Computed values

Within rev-vdW-DF2, Ti3Si [P42/n] is found to have a shortest silicon-titanium distance of 2.550 angstrom and a shortest Ti-Ti interatomic distance of 2.704 angstrom.